Calculated properties

Calculations on a Pt2Si3(0001) slab (P63/mmc) (6.1-Å-thick slab) with DFT-PBE (remark: doubtful) yield a D(E) averaged from about 0.2 eV below to about 0.2 eV above E_F of 0.364 states/eV per atom.